DFT results

[DFT-r2SCAN] Y2GeAs3 (space group P-3m1): magnetic moment = 0.00 μB per atom
[DFT-r2SCAN] Pt2BeSi (space group Pmn21): magnetic moment = 0.00 μB per atom
[r2SCAN+rVV10] NbTeF2 (space group P4/mmm) (remark: the magnetic order is undecided): magnetic moment = 0.21 μB per atom
[DFT-PBEsol] Ni5Pd2Cu (space group P4/mmm) (remark: the magnetic order is undecided): magnetic moment = 0.44 μB per atom
[DFT-r2SCAN] RhNbO4 (space group P21212): magnetic moment = 0.00 μB per atom
[r2SCAN+rVV10] CuInSn2SiN4 (space group P-1): magnetic moment = 0.00 μB per atom
[r2SCAN+rVV10] alpha-CuGaO2: magnetic moment = 0.00 μB per atom
[r2SCAN+rVV10] PdCu2Bi (space group C2/m): magnetic moment = 0.00 μB per atom